Simulation summary

According to DFT-r2SCAN, Cu3Mg2Pd4 [C2/m, no. 12] has a resistivity times mean free path along worst axis of 15.2 ×10⁻¹⁶ Ω m². According to DFT-r2SCAN, BCa2Ni6P [R-3m, no. 166] has a resistivity times mean free path along worst axis of 20.2 ×10⁻¹⁶ Ω m². According to DFT-r2SCAN, AgIn4Rh5 [P4/mmm, no. 123] has a resistivity times mean free path along worst axis of 26.7 ×10⁻¹⁶ Ω m². According to DFT-r2SCAN, HgLiPPd4 [P4/mmm, no. 123] has a resistivity times mean free path along worst axis of 24.3 ×10⁻¹⁶ Ω m². At the DFT-r2SCAN level, PtSn3Sr3 [C2/m, no. 12] shows a resistivity times mean free path along worst axis of 71.8 ×10⁻¹⁶ Ω m². According to r2SCAN+rVV10, SrLaSe2 [R-3m] has a resistivity times mean free path along worst axis of 25.5 ×10⁻¹⁶ Ω m². At the DFT-r2SCAN level, Au10CaCu2 [Fmmm, no. 69] shows a resistivity times mean free path along worst axis of 16.7 ×10⁻¹⁶ Ω m². At the r2SCAN+U level, CaFe2LaO6 [Pmn21, no. 31] shows a resistivity times mean free path along worst axis of 41.2 ×10⁻¹⁶ Ω m² and a spin polarisation of current of 100 %. According to DFT-r2SCAN, IrNi2PtRh4 [P4/mmm, no. 123] has a resistivity times mean free path along worst axis of 9.71 ×10⁻¹⁶ Ω m² and a spin polarisation of current of -34 %. At the DFT-r2SCAN level, Cu3Au12Al [P4/mmm] shows a resistivity times mean free path along worst axis of 12.0 ×10⁻¹⁶ Ω m². At the DFT-r2SCAN level, Sc2Zn5Zr [I4/mmm, no. 139] shows a resistivity times mean free path along worst axis of 24.8 ×10⁻¹⁶ Ω m² and a spin polarisation of current of -16 %. At the DFT-r2SCAN level, Cu2Pd2Zn3 [C2/m, no. 12] shows a resistivity times mean free path along worst axis of 11.3 ×10⁻¹⁶ Ω m². At the DFT-r2SCAN level, HfRh4Zn3 [P4/mmm, no. 123] shows a resistivity times mean free path along worst axis of 16.3 ×10⁻¹⁶ Ω m². According to DFT-r2SCAN, BaGa3PdPt [Cmcm, no. 63] has a resistivity times mean free path along worst axis of 36.9 ×10⁻¹⁶ Ω m². According to r2SCAN+rVV10, Al2ILa2 [P63/mmc, no. 194] has a resistivity times mean free path along worst axis of 137 ×10⁻¹⁶ Ω m². At the DFT-r2SCAN level, AuHfNi [I4mm, no. 107] shows a resistivity times mean free path along worst axis of 19.6 ×10⁻¹⁶ Ω m².